DFT results

| formula | case | theory | remark | binding energy (positive if bound) relative to 2 separate atoms of interstitial F 5.1 Å into the GaN (Fermi level at the VBM of GaN) [eV] |
|---|---|---|---|---|
| N vacancy decorated with 2 F atoms in the interfacial region of Al2O3 on GaN(0001) | 0.9 Å into the GaN from its (000-1) nitrogen-face interface with Al2O3 (interface 2) | HSE06 hybrid DFT | one site in one model; a lower state of another sort isn't counted; includes a wider rearrangement of the stack; its depth differs with its charge; not checked against measurements | 6.63 |